- hydroxylated monoclinic ZrO2(-111), with 4.5 bridging OH per nm², carrying the product of O-H* + RuCp2 → O-Ru(C5H5)* + CpH, reaction Ru(C5H5)* + H2 → RuH* + CpH, 1.33 nm² cell: r2SCAN+rVV10 (remark: the precursor's own reaction is doubtful) dTS(H–C) of the bond formed in the reaction 1.13 Å, dTS(Ru–H) of the bond formed in the reaction 2.74 Å, H-H separation in the transition state, bond broken in the reaction 1.98 Å, TS imaginary frequency (lower bound) 317 cm-1
- intermetallic Al3Sc [Pm-3m], coherent twin boundary on (111): RPBE on r2SCAN geometries (remark: not checked against measurements) planar fault energy 64.5 mJ/m²
- wurtzite-type Al0.67Sc0.33N substituted with beryllium on 12.5% of the cation sites and compensating nitrogen vacancies on 4.17% of the nitrogen sites, stress-free, one quasi-random Al26Sc16Be6N46 cell: r2SCAN+rVV10 (remark: this method missed its lab check) square of the thickness-mode electromechanical coupling factor kt 24.5 %
- amorphous In-Ga-Zn oxide (In:Ga:Zn = 2:1:1), Zn atom (neighbours O at 1.93, 1.96, 2.02 and 2.19 Å; nearest metal In at 2.96 Å; 2.16 Å from the defect) at an O vacancy (charge +1; the missing O was bonded to 3 In and 1 Zn; nearest metals In at 2.1 Å, Zn at 2.2 Å, In at 2.2 Å, In at 2.6 Å and Ga at 3.3 Å): HSE06 on r2SCAN geometries (remark: not checked against measurements; a learned potential made the glass; it may ionize in a larger cell; the isotropic part lacks core polarization; this form is never the stable one in HSE06) isotropic HFCC of ⁶⁷Zn 39.8 MHz, smallest-magnitude principal value of the ⁶⁷Zn hyperfine tensor 38.1 MHz, ⁶⁷Zn hyperfine principal value (intermediate in magnitude) 38.4 MHz, principal value of A(⁶⁷Zn) with the largest magnitude 42.8 MHz